Calculated properties

We ran PET-OMat-S (machine-learned potential) on LaMn2SiN (space group Cmcm) (remark: not the ground state) and found that its lowest optical-branch frequency at the BZ center (negative for an imaginary mode) is 116.9 cm^-1. When RhNi4Cu4 (space group I4/mmm) is calculated with PET-OMat-S (machine-learned potential), the lowest optical-branch frequency at the BZ center (negative for an imaginary mode) is 144.3 cm^-1. We ran DFT-PBEsol on V3Cu2 (space group I4/mmm) and found that its lowest optical-branch frequency at the BZ center (negative for an imaginary mode) is 151.5 cm^-1. We ran DFT-r2SCAN on Au5Cu4Ge (space group P4/mmm) and found that its lowest optical-branch frequency at the BZ center (negative for an imaginary mode) is 24.58 cm^-1.